According to r2SCAN, the (210) surface of SnS2 [Fd-3m] (ending in 0.5 S (out of SnS2) over SnS1.5 (out of SnS2) and SnS2) has a surface formation energy of 0.38 J/m2. At the r2SCAN level, a (101)-oriented surface of Pr2Ni2Sn [Immm] (a half-occupied layer of Sn termination above Pr) shows a surface formation energy of 1.25 J/m2. According to r2SCAN, a (110)-oriented surface of SmRh3C [Pm-3m] (a half-occupied layer of Rh termination above SmRhC) has a surface formation energy of 1.88 J/m2. According to r2SCAN, a (110)-oriented surface of antiperovskite Ca3BiN (a half-occupied layer of Ca termination above CaBiN) has a surface formation energy of 0.99 J/m2. At the r²SCAN+rVV10 level, the (114) surface of HgCd3Te4 [P-4m2] (ending in HgCd3Te4 over HgCd3Te4) shows a surface formation energy of 0.34 J/m2. At the r²SCAN+rVV10 level, a (001)-oriented surface of PdSiSe3 [C2/m] (Se termination above Si) shows a surface formation energy of 0.16 J/m2. At the r2SCAN level, the (1-10) surface of Gd2Mo4O15 [P-1] (ending in O over Gd and O) shows a surface formation energy of 0.42 J/m2. According to r2SCAN, the (100) surface of SrMgSbF [P4/nmm] (ending in SrMgSbF over SrMgSbF) has a surface formation energy of 0.68 J/m2. At the r2SCAN level, a (101)-oriented surface of scheelite ZrGeO4 (O termination above Ge, O and O) shows a surface formation energy of 1.73 J/m2. At the r²SCAN+rVV10 level, a (001)-oriented surface of NaOH [P21/m] (H termination above O) shows a surface formation energy of 0.19 J/m2. According to r2SCAN, the (001) surface of YIrSn [Pnma] (ending in Y over Ir) has a surface formation energy of 1.44 J/m2. At the r²SCAN+rVV10 level, a (110)-oriented surface of SnO [Cmce] (O termination above Sn, pattern: 1 of 2 that end so) shows a surface formation energy of 0.30 J/m2.